DFT results

[r²SCAN+rVV10 with HSE06 band edges] Pm-3m YZn(100) on Fm-3m LiF(100) (remark: this method failed a lab check: a barrier's change between two metals on one substrate): electron barrier = 5.98 eV, hole barrier = 5.87 eV
[r²SCAN+rVV10 with HSE06 band edges] 1L-SnSe/Ti₃C₂Cl₂ (remark: this method failed a lab check: a barrier's change between two contacts, against spectra): electron barrier = 1.27 eV, hole barrier = 0.275 eV
[r²SCAN+rVV10 with HSE06 band edges] cubic CdF₂(111) with a cubic TmMg(111) overlayer, coincidence cell 3 (remark: this method failed a lab check: a barrier's change between two metals on one substrate; 4f levels left out): electron barrier = -0.0194 eV, hole barrier = 5.24 eV
[r²SCAN+rVV10 with HSE06 band edges] rhombohedral GaF₃(011̄2) with a tetragonal MoSi₂(001) overlayer (remark: this method failed a lab check: a barrier's change between two metals on one substrate): electron barrier = 1.37 eV, hole barrier = 6.39 eV
[r²SCAN+rVV10 with HSE06 band edges] trigonal MgCl₂(0001) with a hexagonal Co(0001) overlayer (remark: this method failed a lab check: a barrier's change between two metals on one substrate): electron barrier = 2.40 eV, hole barrier = 4.60 eV
[r²SCAN+rVV10 with HSE06 band edges] rock-salt LiF(100) with a cubic TaN(100) overlayer (remark: this method failed a lab check: a barrier's change between two metals on one substrate): electron barrier = 4.47 eV, hole barrier = 7.38 eV
[r²SCAN+rVV10 with HSE06 band edges] I41/amd Sn(100) on Fm-3m CaO(100) (remark: this method failed a lab check: a barrier's change between two metals on one substrate): electron barrier = 2.51 eV, hole barrier = 2.81 eV
[r²SCAN+rVV10 with HSE06 band edges] defect chalcopyrite ZnAl₂Se₄(001) with a fcc Au(111) overlayer (remark: this method failed a lab check: a barrier's change between two metals on one substrate): electron barrier = 1.92 eV, hole barrier = 1.31 eV
[r²SCAN+rVV10 with HSE06 band edges] Ni(001) on Y2SiO5(−111) (X2 oxyorthosilicate structure): electron barrier = 2.79 eV
[r²SCAN+rVV10 with HSE06 band edges] antifluorite-structured Li₂O(111) covered by Hf(0001): electron barrier = 4.03 eV
[r²SCAN+rVV10 with HSE06 band edges] Im-3m K(100) on Cmc21 Bi2GeO5(100) (remark: this method failed a lab check: a barrier's change between two metals on one substrate): electron barrier = 0.562 eV, hole barrier = 2.97 eV
[r²SCAN with HSE06 band edges] BeTe(110) contacted by TaSi₂ (remark: this method failed a lab check: a barrier's change between two contacts on one III–V crystal; this method failed a lab check: a barrier's change between two nitrides or other such compounds on Si or Ge): electron barrier = 1.59 eV, hole barrier = 0.823 eV